DFT results

When rhombohedral Fe2PtNi3 intermetallic (space group R-3m, no. 166) is calculated with EAM (force field), the V/N is 11.3 Å³/atom.

We ran PBEsol on cubic W (space group Fd-3m, no. 227) and found that its N(E) within ~0.2 eV of E_F is 1.389 states/eV per atom.

When rhombohedral Co3Ni3Pt2 intermetallic (space group R3m, no. 160) is calculated with r²SCAN, the V/N is 12.3 Å³/atom.

When tetragonal LiNbIrAl intermetallic (space group P-42m, no. 111) (ε_biax = -1.6% in the (100) plane) is calculated with PBEsol, the N(E) within ~0.4 eV of E_F is 0.249 states/eV per atom, the strain energy per atom is 5.426 meV atom⁻¹ and the half-trace of the in-plane stress tensor (compression negative) is -3.773 GPa.

When monoclinic C8H2Cl4O4 (space group C2/m, no. 12) is calculated with r2SCAN+D3(BJ), the calculated minimum direct band gap is 3.877 eV.

When cubic zirconium platinum germanide Zr4Pt7Ge6 (space group Im-3m, no. 229) (at 10 GPa) is calculated with PBEsol, the N(E) within ~0.4 eV of E_F is 0.711 states/eV per atom.

When trigonal gallium bismuth sulfide Ga2Bi2S5 (space group P-3m1, no. 164) is calculated with r2SCAN+rVV10, the N(E) within ~0.2 eV of E_F is 0.145 states/eV per atom.

When orthorhombic HgGeSe (space group Pmn21, no. 31) is calculated with PBEsol, the V/N is 24.9 Å³/atom.

When tetragonal YTiPt6 intermetallic (space group P4/mmm, no. 123) (applied [110]–[001] shear of +3.38%) is calculated with PBEsol+DMFT, the calculated energy band gap is 0.00 eV.

We ran PBEsol on rhombohedral lead rhenium fluoride PbReF6 (space group R-3m, no. 166) and found that its conduction-band effective mass is 1.61 m₀.

We ran AM05 on rhombohedral zirconium titanium palladium silicide ZrTiPd2Si2 (space group R3m, no. 160) (ε_biax = +1.6% in the (11-20) plane) (remark: doubtful) and found that its conduction-band effective mass is 1.00 m₀.

We ran PBEsol on cubic cesium potassium yttrium bromide Cs2KYBr6 (space group Fm-3m, no. 225) (ε_biax = +1.2% in the (001) plane) (remark: doubtful: two programs disagree under PBEsol) and found that its conduction-band effective mass is 0.76 m₀.

We ran r²SCAN on hexagonal neptunium iodide NpI3 (space group P63/m, no. 176) (remark: not the ground state) and found that its calculated energy band gap is 1.35 eV.

We ran MS1 on rhombohedral barium aluminum titanium oxide BaAl2TiO6 (space group R32, no. 155) and found that its calculated energy band gap is 1.94 eV.

We ran CHGNet 0.3.0 (machine-learned potential) on monoclinic Fe2Te3O12 (space group P21/c, no. 14) (remark: not the ground state) and found that its V/N is 16.0 Å³/atom.

We ran PET-OMat-S (machine-learned potential) on Co3Sn2S2 (space group R-3m) (-1% biaxial strain in the (10-10) plane) and found that its strain energy per atom is 1.947 meV atom⁻¹ and its half-trace of the in-plane stress tensor (compression negative) is -2.022 GPa.